Calculated properties

According to rev-vdW-DF2, the Al(N,N'-dimethylacetamidinate)(CH3) fragment on Al/Ni-terminated NiAl(110) (Me-amd: N,N'-dimethylacetamidinate) has a shortest bond from adsorbate Al to surface Ni of 2.34 Å, a shortest bond from adsorbate Al to surface Al of 2.96 Å, a shortest bond from adsorbate N to surface Al of 2.23 Å, a longest Al-C bond length within the adsorbate of 2.44 Å, a longest Al-N bond length within the adsorbate of 2.02 Å and a longest C-N bond length within the adsorbate of 1.47 Å.